Simulation summary

r2SCAN+rVV10 run on GaTi4Te8 [#216] finished: Ga–Te nearest-neighbor distance = 2.63 Å, Ti–Te nearest-neighbor distance = 2.71 Å